Simulation summary

| crystal | symmetry | functional | result |
|---|---|---|---|
| CuRu4V3 | R-3m | r2SCAN meta-GGA | magnetization M 0.00 μB per atom |
| N3Sc2Si3Ti4 | C2/c | r2SCAN meta-GGA | shortest Ti–N distance 2.07 Å; shortest Sc–N distance 2.22 Å; shortest Ti–Si distance 2.64 Å |